First-principles data

According to DFT (r2SCAN), AgYZn4 [P6/mmm] has a mean atomic volume of 17.6 Å3/atom.
According to N12-SX, tetragonal PbTiO3 [P4mm] has a calculated smallest valence-to-conduction band gap at the same k-point of 4.219 eV.
At the DFT (r2SCAN) level, hexagonal PbSe [P63/mmc] shows an elastic stiffness c44 of 36.78 GPa, a Hill-averaged Poisson ratio of 0.287, a longitudinal sound velocity v_l (polycrystalline) of 3.240 km s⁻¹, a transverse acoustic velocity v_T in polycrystalline form of 1.770 km s⁻¹ and a Debye temperature from elastic constants of 189.4 K. Measurements on PbSe (Fm-3m) find a Poisson's ratio of 0.29 (300 K, from measured sound speeds, ultrasonic pulse-echo) and a longitudinal speed of sound of 3200 m/s (300 K, ultrasonic pulse-echo). Measurements on PbSe (NaCl type, Fm-3m) find a transverse speed of sound of 1760 m/s. Measurements on PbSe (rock-salt, Fm-3m) find a Debye temperature of 141 K.
According to DFT (PBEsol), rhombohedral WIn6O12 [R-3] (-1.2% uniaxial strain along [0001]) has an E_strain of 1.101 meV/atom and a σ (uniaxial, tension positive) of -2.388 GPa.
At the optB88-vdW level, triclinic PdSe2Br6 [P-1] (at 4 GPa) (remark: doubtful: it relaxed to a cell whose proportions differ from the given one's by over 8%) shows a mean atomic volume of 25.1 Å3/atom.
According to PET-OMat-S (machine-learned potential), rhombohedral LuNaSe2 [R-3m] has a frequency of the lowest Γ-point optical mode (negative values denote imaginary frequencies) of 101.2 cm^-1.
According to PET-OMat-S (machine-learned potential), trigonal NbTiSiC [P-3m1] has a mean atomic volume of 13.6 Å3/atom.
According to DFT-LDA, Ba2AuSb [Fm-3m] has a mean atomic volume of 32.4 Å3/atom.
At the PET-OMAD-S (machine-learned potential) level, tetragonal Ba4PBiO [I4mm] shows a G_H of 13.88 GPa, an isotropic Young's modulus in the Voigt–Reuss–Hill (VRH) scheme of 36.68 GPa, an elastic stiffness c11 of 47.22 GPa, an elastic stiffness c12 of 34.76 GPa, an elastic stiffness c13 of 20.06 GPa and an elastic stiffness c33 of 64.20 GPa.
At the optPBE-vdW level, orthorhombic GeC [Ama2] shows a mean atomic volume of 17.0 Å3/atom.
According to DFT (PBEsol), rhombohedral BaLi2Na2P2 [R-3m] has an electron effective mass of 0.37 m_0.
At the DFT (r2SCAN) level, rhombohedral Sn4CuPd2 [R-3m] (at 4 GPa) shows a frequency of the lowest Γ-point optical mode (negative values denote imaginary frequencies) of 56.46 cm^-1.
At the MACE-MPA-0 (machine-learned potential) level, tetragonal OsSc2Mg3 [P4/mmm] shows a mean atomic volume of 21.5 Å3/atom.
According to hybrid DFT (HSE06), L12-ordered PtFe3 (+2.4% biaxial strain in the (110) plane, other dimensions held) (remark: doubtful: the cells may be in different spin or electronic states, so their differences needn't come from the stated change) has an E_strain of -40.26 meV/atom and an average in-plane normal stress (+ tensile, − compressive) of 3.334 GPa.
At the DFT (PBEsol) level, HfTi2Fe2OsAl6 [Cm] shows a formation enthalpy of -0.40 eV per atom.
According to DFT (PBEsol), orthorhombic IrNiRu2Sr2As4 [C222] (-2.4% biaxial strain in the (010) plane) (remark: without LO-TO splitting) has a top zone-centre optical mode of 295 cm^-1.